DFT results

LAK on r2SCAN geometries run on amorphous In-Zn mixed oxide with a molar In-to-Zn ratio of 1:1, O atom (bonded to 2 In and 2 Zn; to 2 In and 1 Zn without the defect; 3.82 Å from the defect) at interstitial H (charge -1; as a hydroxyl; nearest metals In at 2.7 Å, In at 2.7 Å, In at 2.9 Å, In at 3.1 Å and Zn at 3.1 Å) (remark: such values missed their lab check; a learned potential made the glass; it may ionize in a larger cell; metals trap two of the electrons, and in HSE06 such forms are almost never as stable as charge +1; includes a lasting rearrangement of the glass; the sign means little, as η is near 1) finished: C_Q (e²qQ/h) of ¹⁷O = 2.21 MHz
HSE06 on r2SCAN geometries run on InGaZnO4 in the amorphous state, O atom (bonded to 1 In, 1 Ga and 2 Zn; 2.62 Å from the defect) at an O vacancy holding one H (charge +1; as H on metal; the missing O was bonded to 1 In and 3 Zn; nearest metals Zn at 1.8 Å, Zn at 2.0 Å, In at 2.2 Å, Zn at 2.6 Å and Ga at 3.3 Å) (remark: such values missed their lab check; a learned potential made the glass) finished: C_Q (e²qQ/h) of ¹⁷O = 2.60 MHz
LAK on r2SCAN geometries run on non-crystalline In–Ga–Zn oxide with [In]:[Ga]:[Zn] = 1:1:4, O atom (bonded to 2 In, 1 Ga and 1 Zn; 2.83 Å from the defect) at an O vacancy holding one H (charge -1; as H on metal; the missing O was bonded to 1 In and 3 Zn; nearest metals Zn at 1.6 Å, Zn at 1.8 Å, In at 2.0 Å, Zn at 2.1 Å and Zn at 3.5 Å) (remark: such values missed their lab check; a learned potential made the glass; it may ionize in a larger cell; metals trap two of the electrons, and in HSE06 such forms are almost never as stable as charge +1) finished: C_Q (e²qQ/h) of ¹⁷O = -2.53 MHz
HSE06 on r2SCAN geometries run on amorphous In-Ga-Zn oxide (In:Ga:Zn = 2:2:1), O atom (bonded to 2 In, 2 Ga and 1 Zn at 1.90 to 2.37 Å), defect-free, quenched sample 3 (remark: such values missed their lab check; a learned potential made the glass) finished: C_Q (e²qQ/h) of ¹⁷O = -2.40 MHz
HSE06 on r2SCAN geometries run on non-crystalline In–Ga–Zn oxide with [In]:[Ga]:[Zn] = 1:3:2, O atom (bonded to 1 Ga and 2 Zn; 2.99 Å from the defect) at an O vacancy holding one H (charge +1; as H on metal; the missing O was bonded to 2 Ga and 1 Zn; nearest metals Ga at 1.9 Å, Zn at 1.9 Å, Ga at 2.4 Å, Ga at 3.7 Å and Zn at 3.9 Å) (remark: such values missed their lab check; a learned potential made the glass; the sign means little, as η is near 1) finished: C_Q (e²qQ/h) of ¹⁷O = 4.15 MHz
HSE06 on r2SCAN geometries run on amorphous In-Ga oxide (In:Ga = 1:1), O atom (bonded to 1 In and 2 Ga; to 2 In and 2 Ga without the defect; 2.35 Å from the defect) at an O vacancy (charge +2; the missing O was bonded to 3 In and 1 Ga; nearest metals In at 2.2 Å, Ga at 2.3 Å, In at 2.5 Å, In at 2.6 Å and Ga at 3.8 Å) (remark: such values missed their lab check; a learned potential made the glass) finished: C_Q (e²qQ/h) of ¹⁷O = 4.35 MHz
r2SCAN meta-GGA run on non-crystalline In–Ga–Zn oxide with [In]:[Ga]:[Zn] = 4:2:3, O atom (neighbours Ga at 1.94 Å (which has 4 O), In at 2.14 Å (5 O), In at 2.16 Å (6 O), In at 2.25 Å (6 O); 3.78 Å from the defect) at interstitial H (charge -1; as H on metal; nearest metals In at 1.9 Å, Ga at 2.0 Å, Ga at 2.1 Å, Ga at 2.8 Å and Zn at 3.4 Å) (remark: such values missed their lab check; a learned potential made the glass; usually not the lowest form at this charge) finished: C_Q (e²qQ/h) of ¹⁷O = 3.59 MHz, η (EFG) = 0.20
LAK on r2SCAN geometries run on Ga2O3 in the amorphous state, O atom (bonded to 3 Ga; 2.80 Å from the defect) at an O vacancy holding one H (charge -1; as H on metal; the missing O was bonded to 3 Ga; nearest metals Ga at 1.7 Å, Ga at 1.9 Å, Ga at 2.3 Å, Ga at 3.4 Å and Ga at 3.6 Å) (remark: such values missed their lab check; a learned potential made the glass; metals trap two of the electrons, and in HSE06 such forms are almost never as stable as charge +1) finished: C_Q (e²qQ/h) of ¹⁷O = 3.32 MHz
LAK on r2SCAN geometries run on non-crystalline In–Ga–Zn oxide with [In]:[Ga]:[Zn] = 1:3:6, O atom (bonded to 2 Ga and 2 Zn; 2.74 Å from the defect) at an O vacancy (charge 0; the missing O was bonded to 1 In, 1 Ga and 2 Zn; nearest metals Ga at 1.7 Å, Zn at 1.7 Å, Zn at 1.9 Å, In at 2.8 Å and Ga at 3.5 Å) (remark: such values missed their lab check; a learned potential made the glass; the sign means little, as η is near 1) finished: C_Q (e²qQ/h) of ¹⁷O = -2.41 MHz
HSE06 on r2SCAN geometries run on amorphous In-Zn oxide (In:Zn = 1:3), O atom (of a hydroxyl; neighbours Zn at 2.07 Å (which has 4 O), Zn at 2.13 Å (4 O), Zn at 2.24 Å (4 O); H at 0.988 Å; 0.99 Å from the defect) at interstitial H (charge -1; as a hydroxyl; nearest metals Zn at 2.2 Å, Zn at 2.4 Å, Zn at 2.4 Å, Zn at 2.4 Å and Zn at 2.4 Å) (remark: such values missed their lab check; a learned potential made the glass; it may ionize in a larger cell; metals trap two of the electrons, and in HSE06 such forms are almost never as stable as charge +1) finished: C_Q (e²qQ/h) of ¹⁷O = -5.02 MHz, η (EFG) = 0.54
LAK on r2SCAN geometries run on amorphous In-Ga-Zn oxide (In:Ga:Zn = 1:4:1), O atom (bonded to 2 In and 1 Ga at 1.86 to 2.15 Å), defect-free, quenched sample 1 (remark: such values missed their lab check; a learned potential made the glass) finished: C_Q (e²qQ/h) of ¹⁷O = 4.70 MHz
r2SCAN meta-GGA run on amorphous In-Ga-Zn oxide (In:Ga:Zn = 1:1:2), O atom (bonded to 3 In and 1 Zn; 3.89 Å from the defect) at interstitial H (charge +1; as a hydroxyl; nearest metals Zn at 2.5 Å, Zn at 2.6 Å, In at 2.7 Å, In at 2.8 Å and Ga at 2.9 Å) (remark: such values missed their lab check; a learned potential made the glass; includes a lasting rearrangement of the glass) finished: C_Q (e²qQ/h) of ¹⁷O = -2.94 MHz, η (EFG) = 0.41
LAK on r2SCAN geometries run on non-crystalline In–Ga–Zn oxide with [In]:[Ga]:[Zn] = 3:1:1, O atom (bonded to 3 In; 3.81 Å from the defect) at an O vacancy (charge +2; the missing O was bonded to 4 In; nearest metals In at 2.3 Å, In at 2.4 Å, In at 2.5 Å, In at 2.6 Å and In at 3.6 Å) (remark: such values missed their lab check; a learned potential made the glass) finished: C_Q (e²qQ/h) of ¹⁷O = -4.14 MHz
r2SCAN meta-GGA run on In2O3 in the amorphous state, O atom (bonded to 3 In; 2.74 Å from the defect) at interstitial H (charge -1; as H on metal; nearest metals In at 1.8 Å, In at 2.2 Å, In at 2.8 Å, In at 3.4 Å and In at 3.5 Å) (remark: such values missed their lab check; a learned potential made the glass; usually not the lowest form at this charge) finished: C_Q (e²qQ/h) of ¹⁷O = 5.38 MHz, η (EFG) = 0.52
HSE06 on r2SCAN geometries run on non-crystalline In–Ga–Zn oxide with [In]:[Ga]:[Zn] = 2:1:1, O atom (bonded to 2 In, 1 Ga and 1 Zn at 2.02 to 2.22 Å), defect-free, quenched sample 4 (remark: such values missed their lab check; a learned potential made the glass) finished: C_Q (e²qQ/h) of ¹⁷O = -1.39 MHz
LAK on r2SCAN geometries run on non-crystalline In–Ga–Zn oxide with [In]:[Ga]:[Zn] = 1:2:1, O atom (bonded to 2 Ga and 1 Zn; 3.10 Å from the defect) at an O vacancy holding one H (charge -1; as H on metal; the missing O was bonded to 1 In and 2 Ga; nearest metals Ga at 1.9 Å, In at 2.5 Å, Ga at 2.7 Å, In at 3.0 Å and In at 3.6 Å) (remark: such values missed their lab check; a learned potential made the glass; metals trap two of the electrons, and in HSE06 such forms are almost never as stable as charge +1; includes a lasting rearrangement of the glass) finished: C_Q (e²qQ/h) of ¹⁷O = 5.04 MHz